First-principles data

| Crystal | System | Method | Remark | Result |
|---|---|---|---|---|
| clean W(110) surface | reaction Si(OH)(OtBu)3 → Si(OH)(OtBu)2* + OtBu* (Si(OH)(OtBu)3 = tris(tert-butoxy)(hydroxy)silane) at a full inhibitor layer of butanethiol (bound by BuSH → C4H9S* + ½ H2; 6.1 per nm²), surface cell area 1.48 nm², p = 10 Pa | transition-state theory on rev-vdW-DF2//r2SCAN+rVV10 | not checked against measurements; a surface atom is drawn up, over an unknown barrier; from a constrained structure, not a true saddle; the final products' energy is unknown; with estimated vibrations | base-10 logarithm of the per-site net rate in s⁻¹ at 150 °C, assuming no competing reactions -154.3; base-10 logarithm of the per-site net rate in s⁻¹ at 250 °C, assuming no competing reactions -125.6; base-10 logarithm of the per-site net rate in s⁻¹ at 350 °C, assuming no competing reactions -106.1 |
| amorphous HfO2 with 6.7 OH per nm² | trimethylgallium adsorbed on a full inhibitor layer of butanethiol (bound by BuSH + OH* → C4H9S* + H2O; 3.3 per nm²), 1.19 nm² cell | transition-state theory on rev-vdW-DF2//r2SCAN+rVV10 | not checked against measurements; one patch of a glass that a learned potential made; with estimated vibrations | molecular desorption activation energy from the local Arrhenius slope at 250 °C 0.81 eV; log10 of the molecular desorption rate constant in s⁻¹ at 150 °C 10.3; log10 of the molecular desorption rate constant in s⁻¹ at 250 °C 12.1 |
| clean Co(0001) surface | reaction [C4H9S]* + CoCp2 → C5H5* + [C4H9S]Co(C5H5) (CoCp2 = bis(cyclopentadienyl)cobalt) at a full inhibitor layer of butanethiol (bound by BuSH → C4H9S* + ½ H2; 6.1 per nm²), surface cell area 1.47 nm², p = 10 Pa | transition-state theory on optB88-vdW//r2SCAN+rVV10 | not checked against measurements; a structure isn't fully relaxed; an inhibitor lifts off the surface, over an unknown barrier; from a constrained structure, not a true saddle; its electronic state is in doubt; the final products' energy is unknown; with estimated vibrations | base-10 logarithm of the per-site net rate in s⁻¹ at 150 °C, assuming no competing reactions -52.7; base-10 logarithm of the per-site net rate in s⁻¹ at 250 °C, assuming no competing reactions -42.8; base-10 logarithm of the per-site net rate in s⁻¹ at 350 °C, assuming no competing reactions -36.2 |
| TiN(111), with a full layer of O in the places of the next N, and H on one O in three | reaction O-H* + HfCl4 → O-HfCl3* + HCl at a full inhibitor layer of 3-hexyne (bound by hexyne + H* → C6H11*; 3.1 per nm²), less one molecule per cell,, 1.62 nm² cell | optB88-vdW//r2SCAN+rVV10 | not checked against measurements | reaction energy to the adsorbed products, relative to the separated reactants -0.79 eV; overall energy change of reaction from isolated reactants to isolated products -0.36 eV |
| clean Cu(111) surface | reaction HfCp(OMe)3 → Hf(C5H5)(OMe)2* + OMe* (HfCp(OMe)3 = (cyclopentadienyl)trimethoxohafnium) at a full inhibitor layer of acetic acid (bound by AcOH → C2H3O2* + ½ H2; 6.7 per nm²), less one molecule per cell,, surface cell area 1.48 nm², p = 10 Pa | transition-state theory on optB88-vdW//r2SCAN+rVV10 | not checked against measurements; the inhibitors move aside, over an unknown barrier; with estimated vibrations | Arrhenius activation energy of the reaction from the adsorbed state at 250 °C 1.04 eV; log10 of the forward rate constant from the adsorbed state (s⁻¹) at 250 °C 0.5; log k_b (base 10, backward reaction, s⁻¹) at 250 °C 2.7; log10 of the one-way (forward) rate per site in s⁻¹ at 250 °C, with no reverse reaction -5.8 |
| SiO₂(101) (α-cristobalite, NH₂ coverage 4.9 nm⁻²) | reaction N-H* + Hf(MeCp)2Me(OMe) → N-Hf(MeCp)2(OMe)* + CH4 (Hf(MeCp)2Me(OMe) = methoxo(methyl)bis(methylcyclopentadienyl)hafnium), surface cell area 1.63 nm² | r2SCAN+rVV10 | the slab has a lower form; the surface is metastable, as it has a lower form | net Bader charge of the reacting N atom at the TS -1.70 e; net Bader charge of the reacting H atom at the TS 0.40 e; net Bader charge of the reacting Hf atom at the TS 2.33 e; net Bader charge of the reacting C atom at the TS -0.41 e |
| clean Ru(0001) surface | reaction Hf(MeCp)2Me2 → C14H19Hf* + H* (by C-H scission; Hf(MeCp)2Me2 = dimethylbis(methylcyclopentadienyl)hafnium) at a full inhibitor layer of butanethiol (bound by BuSH → C4H9S* + ½ H2; 5.7 per nm²), less one molecule per cell,, surface cell area 1.57 nm², p = 10 Pa | transition-state theory on optB88-vdW//r2SCAN+rVV10 | not checked against measurements; with estimated vibrations | Arrhenius activation energy of the reaction from the adsorbed state at 250 °C 1.75 eV; log10 of the forward rate constant from the adsorbed state (s⁻¹) at 250 °C -5.6; log k_b (base 10, backward reaction, s⁻¹) at 250 °C 6.6; base-10 logarithm of the reactive sticking coefficient, 250 °C -16.0 |
| H/Si(100)-(2×1) at one H per dimer atom | reaction C4H10O3P* + H2O → BuPO3H2 + OH* at a full inhibitor layer of butylphosphonic acid (bound by BuPO3H2 + H* → PC4H10O3* + H2; 5.1 per nm²), surface cell area 1.18 nm², p = 10 Pa | transition-state theory on ωB97M-V//r2SCAN+rVV10 | r2SCAN+rVV10 missed its lab check on layers' densities and losses | base-10 logarithm of the per-site net rate in s⁻¹ at 150 °C, assuming no competing reactions -8.6; base-10 logarithm of the per-site net rate in s⁻¹ at 250 °C, assuming no competing reactions -7.0; base-10 logarithm of the per-site net rate in s⁻¹ at 350 °C, assuming no competing reactions -5.8; base-10 logarithm of the per-site net rate in s⁻¹ at 450 °C, assuming no competing reactions -5.0 |